DFT (PBEsol) run on scandium iron silicide (ScFeSi) in Pnma, no. 62 finished: net spin moment = 0.0 μ_B/atom